Computed values

r2SCAN ΔSCF on r2SCAN+rVV10 geometries predicts that a Si atom (in C2H6ClSi; bonded to 2 C and Cl, and to O of the surface) of the adsorbed product of the step O-H* + SiMe3Cl → O-SiMe2Cl* + CH4 on α-cristobalite SiO2(101) with 4.9 single silanols per nm² (coverage 0.61 per nm²) (remark: its lab check passed, but had no case like this; the product may have lower forms) has a Si 2p3/2 BE (vs. E_vac of the adsorbate-free surface, one-point calibration to experiment) of 107.83 eV, a XPS chemical shift of Si 2p3/2 from the substrate component of -0.82 eV, a Si 2p3/2 core-level shift excluding final-state screening, relative to the same line of the substrate of -0.55 eV and a screening component of the substrate-referenced silicon 2p3/2 binding-energy shift of -0.27 eV. r2SCAN ΔSCF on r2SCAN+rVV10 geometries predicts that a surface Si atom (bonded to 2 Si, and to O and Mo of the adsorbate; 0.1 Å above the adsorbate-free surface's top heavy atom) beside reacted MoO2Cl2 (split into Cl2HMoO (with H from the slab, on Si) and O (on Si)) on H-covered Si(100)-p(2×1) with all dimers doubly occupied (one H per dimer Si) (coverage 0.85 per nm²) (remark: its lab check passed, but had no case like this; other products may be lower) has a Si 2p3/2 BE (vs. E_vac of the adsorbate-free surface, one-point calibration to experiment) of 104.98 eV, a XPS chemical shift of Si 2p3/2 from the substrate component of 1.13 eV, a Si 2p3/2 core-level shift excluding final-state screening, relative to the same line of the substrate of 0.76 eV and a screening component of the substrate-referenced silicon 2p3/2 binding-energy shift of 0.37 eV.